Simulation summary

crystal  space group  case  method  result
MoO3  -  sheet, -1% biaxial strain in its plane  r2SCAN  mean distance to the nearest neighbour 1.756 Å; height between the outermost atoms 6.359 Å; shortest distance from O to its first shell of neighbours 1.670 Å; longest distance from O to its first shell of neighbours 1.925 Å
TiPtSi2  Pmn21  constrained to the HfPtSi2 lattice  PBEsol  mean distance to the nearest neighbour 2.584 Å; mean distance from the Ti site to its 16 nearest neighbours 3.053 Å